Computed values

| formula | symmetry | system | theory | remark | result |
|---|---|---|---|---|---|
| Sc3Rh2In4 | P-6 | Al substituting for In (12-fold site), 1 in 12 | PET-OMat-S (machine-learned potential) | - | substitution energy -0.4 eV |
| YIrZn | #157 | Cd_Zn, sublattice concentration 1/9 | r²SCAN+SOC | doubtful: it includes the strain energy of another functional's geometry | substitution energy 0.4 eV |
| orthorhombic silicon disulfide | - | Fe_Si, sublattice concentration 1/16 | rVV10 | - | net spin moment of the cell 4 μB; largest spin moment on one atom 2.874 μB |
| Ti6N2O | #162 | neutral Ti_i, 27 atoms/cell | r2SCAN | - | largest shift of a host atom 1.994 Å |
| CoNi3Cu2Al6 | #38 | Pb_Al (next to 6 Al, 2 Cu and 6 Ni), sublattice concentration 1/12 | r²SCAN+rVV10+SOC | - | density of states within about 0.4 eV of the Fermi level 0.357 states/eV per atom |
| PbSn3Te4 | #65 | - | r2SCAN | - | lattice constant a 9.078 Å; lattice constant b 12.82 Å; lattice constant c 4.533 Å |
| half-Heusler LuPtSb | F-43m | (110) surface, 11.4 Å film | HISS | - | electron affinity 3.7 eV |
| Zr7TaCo2Ni2 | #35 | - | MACE-MPA-0 (machine-learned potential) | - | bulk modulus 132 GPa |
| 1T-TiTe2 | P-3m1 | Sn substituting for Te, 1 in 18 | vdW-DF3-opt2 | - | density of states within about 0.4 eV of the Fermi level 0.601 states/eV per atom |
| Mg2NiGa8 | #65 | Pb_Ga (site 2 of 3), sublattice concentration 1/24 | HSE06 | - | density of states within about 0.4 eV of the Fermi level 0.315 states/eV per atom |
| ScZr2P | #63 | B_P, sublattice concentration 1/6 | r2SCAN | - | substitution energy 2.7 eV |
| Cu8P | #139 | - | HISS | - | density of states within about 0.2 eV of the Fermi level 0.207 states/eV per atom |